Calculated properties

rev-vdW-DF2 run on lead chloride, 2D slab, bilayer, 0° twist, Cl atop Cl finished: electron affinity = 4.54 eV
PBE+D3 run on BiSbTe3, sheet, two layers, parallel, Te over a deeper Te (remark: doubtful) finished: electron affinity = 4.46 eV